Simulation summary

We ran hybrid DFT (HSE06) on Mg7AlPt4 [C2/m, monoclinic] (near pair) and found that its electronic density of states near the Fermi level (within about 0.4 eV) is 0.284 states/eV per atom.

When Si substituting for C (next to 2 Ta, 1 W and 3 Zr) in Zr3Ta2WC6 [P1] (1 in 18) is calculated with DFT (PBEsol), the electronic density of states near the Fermi level (within about 0.4 eV) is 0.310 states/eV per atom.

We ran TASK on a neutral Co antisite on the Fe site (next to 6 Fe) in Nb3Fe7CoAl [P3m1, trigonal] (calculated in a cell of 36 atoms) (remark: not the ground state) and found that its electronic density of states near the Fermi level (within about 0.4 eV) is 0.703 states/eV per atom, its spin polarization near the Fermi level is 2.72 %, its cell spin magnetic moment is 50.34 μ_B and its maximum spin magnetic moment on a single atom is 2.722 μ_B.

We ran MS0 on Sr3Zn2Sn2 [Immm, orthorhombic] and found that its electronic density of states near the Fermi level (within about 0.4 eV) is 0.473 states/eV per atom.

We ran GAM on a neutral Pt-site vacancy (next to 4 Au and 8 Pt) in Pt6AuGa [P4/mmm, tetragonal] (calculated in a cell of 32 atoms) and found that its electronic density of states near the Fermi level (within about 0.4 eV) is 0.900 states/eV per atom.

When Sn2Te3 [R-3m, rhombohedral] is calculated with optB88-vdW, the electronic density of states near the Fermi level (within about 0.4 eV) is 0.499 states/eV per atom.

When a neutral La-site vacancy (16-fold site) in La2Pd5Zn2 [P4/mmm, tetragonal] (calculated in a cell of 36 atoms) is calculated with DFT (r2SCAN), the electronic density of states near the Fermi level (within about 0.4 eV) is 0.354 states/eV per atom.

We ran DFT (r2SCAN) on a neutral Si-site vacancy in LaAu6Si2 [P4/mmm, tetragonal] (calculated in a cell of 36 atoms) and found that its electronic density of states near the Fermi level (within about 0.4 eV) is 0.321 states/eV per atom.

We ran PBEsol+D3(BJ) on CuBi4Te7 [P-3m1, trigonal] and found that its electronic density of states near the Fermi level (within about 0.4 eV) is 0.435 states/eV per atom.

When Hf2Pt9Sb [P4/mmm, tetragonal] is calculated with HSE03, the electronic density of states near the Fermi level (within about 0.4 eV) is 0.291 states/eV per atom.

When MnFe2Pt2Ni [P2/m, monoclinic] is calculated with SOGGA11, the electronic density of states near the Fermi level (within about 0.4 eV) is 1.058 states/eV per atom and the maximum spin magnetic moment on a single atom is 3.569 μ_B.

When Se substituting for O (site 1 of 3) in γ-Ti3O5 [C2/c] (1 in 20) is calculated with hybrid DFT (HSE06) (remark: doubtful: the average over energy may be far from the value at the Fermi level itself, and can even change the other way), the electronic density of states near the Fermi level (within about 0.4 eV) is 0.256 states/eV per atom.

We ran hybrid DFT (HSE06) on a neutral As antisite on the Nb site (site 3 of 5) in TaNb7AsP7 [P2, monoclinic] (calculated in a cell of 32 atoms) and found that its electronic density of states near the Fermi level (within about 0.4 eV) is 0.254 states/eV per atom.

We ran GAM on Zn on the Co site (next to 11 Co and 1 Si) in Co8Si [I4/mmm, tetragonal] (substituted fraction x = 1/24) and found that its electronic density of states near the Fermi level (within about 0.4 eV) is 1.097 states/eV per atom, its spin polarization near the Fermi level is -71.71 %, its cell spin magnetic moment is 37.88 μ_B and its maximum spin magnetic moment on a single atom is 1.759 μ_B.

We ran optPBE-vdW on Ga on the Ru site in pyrite-type ruthenium(IV) oxide (substituted fraction x = 1/8) and found that its electronic density of states near the Fermi level (within about 0.4 eV) is 0.604 states/eV per atom.

When a neutral Rh antisite on the Cu site (site 3 of 3) in Rh3Cu5 [R-3m, rhombohedral] (calculated in a cell of 32 atoms) is calculated with DFT (r2SCAN), the electronic density of states near the Fermi level (within about 0.4 eV) is 0.971 states/eV per atom.

When Au on the Pd site in ScPdP [P31m, trigonal] (substituted fraction x = 1/9) is calculated with DFT (r2SCAN) (remark: doubtful: the average over energy may be far from the value at the Fermi level itself, and can even change the other way), the electronic density of states near the Fermi level (within about 0.4 eV) is 0.194 states/eV per atom.

When Pd3Se4 [P-1, triclinic] is calculated with vdW-DF2, the electronic density of states near the Fermi level (within about 0.4 eV) is 0.489 states/eV per atom.

When Ni6CuAl5 [Immm] is calculated with DFT (PBEsol), the electronic density of states near the Fermi level (within about 0.4 eV) is 0.505 states/eV per atom, the G_VRH is 60.71 GPa, the VRH Young's modulus is 163.4 GPa and the Voigt-Reuss-Hill Poisson ratio ν_VRH is 0.346.

We ran SG4 on a Zr substitutional (site 1 of 2) in 4H-silver (substituted fraction x = 1/36) and found that its electronic density of states near the Fermi level (within about 0.4 eV) is 0.332 states/eV per atom.

We ran DFT (PBEsol) on a neutral Rh antisite on the In site in Sc3RhIn3Sn2 [P31m, trigonal] (calculated in a cell of 27 atoms) and found that its electronic density of states near the Fermi level (within about 0.4 eV) is 0.456 states/eV per atom.

When Sc6BiSe3 [P21/m, monoclinic] is calculated with DFT (PBEsol), the electronic density of states near the Fermi level (within about 0.4 eV) is 0.713 states/eV per atom.

When Zn substituting for Hg in Pd5HgP [P4/mmm] (1 in 4) is calculated with MS2, the electronic density of states near the Fermi level (within about 0.4 eV) is 0.454 states/eV per atom.

When Y2IrNiAl [Imm2, orthorhombic] is calculated with HSE12s, the electronic density of states near the Fermi level (within about 0.4 eV) is 0.552 states/eV per atom.

We ran DFT (r2SCAN) on a neutral As antisite on the Se site in La4BiAs2Se [P2/m, monoclinic] (calculated in a cell of 32 atoms) and found that its electronic density of states near the Fermi level (within about 0.4 eV) is 0.280 states/eV per atom.

When Sc substituting for Ni in Ni2In3 [P-3m1] (5.56% Sc) is calculated with DFT (PBEsol), the electronic density of states near the Fermi level (within about 0.4 eV) is 0.362 states/eV per atom.

We ran HISS on W on the Au site in fluorite-type AuIn2 (substituted fraction x = 1/8) and found that its electronic density of states near the Fermi level (within about 0.4 eV) is 0.302 states/eV per atom.

We ran DFT (r2SCAN) on a neutral Al antisite on the Pt site in YPt2Al [R-3m, rhombohedral] (calculated in a cell of 32 atoms) and found that its electronic density of states near the Fermi level (within about 0.4 eV) is 0.448 states/eV per atom.

We ran DFT (r2SCAN) on Ge on the As site in Sc3AsS2 [C2/m, monoclinic] (substituted fraction x = 1/5) and found that its electronic density of states near the Fermi level (within about 0.4 eV) is 0.425 states/eV per atom.

We ran DFT (PBEsol) on TaNb2W5 [I4/mmm, tetragonal] and found that its electronic density of states near the Fermi level (within about 0.4 eV) is 0.508 states/eV per atom.

We ran DFT (PBEsol) on a neutral Ni vacancy (site 3 of 3) in CoPt3Ni2 [C2/m] (36-atom cell) and found that its electronic density of states near the Fermi level (within about 0.4 eV) is 1.323 states/eV per atom, its spin polarization near the Fermi level is -34.76 % and its maximum spin magnetic moment on a single atom is 1.997 μ_B.

We ran DFT (r2SCAN) on Mg4La3Ag4 [Immm] and found that its electronic density of states near the Fermi level (within about 0.4 eV) is 0.800 states/eV per atom.